DFT results

## rearranged form of amorphous HfO2 with F, then modified (added HF: 5.0 per nm²), recoil ejection of HF from the surface, kick along the outward normal to the group HF as a whole, which has 1 F-Hf bond to the surface and whose F lies 2.49 Å below the highest atom, 1.19 nm² cell at 0 K, one trajectory after a recoil of 1.587 eV
r2SCAN molecular dynamics results
remark: may be off, as the trajectory didn't conserve energy well; a learned potential made the glass
force pulling the HF back (at 136.3 fs): 0.17 eV/Å
force pulling the HF back (at 166.3 fs): 0.14 eV/Å